First-principles data

compound	symmetry	functional	atomic volume [A^3/atom]
Na5In3O4	#139	MACE-MPA-0 (machine-learned potential)	17
AlIn2As3	#9	PBEsol	26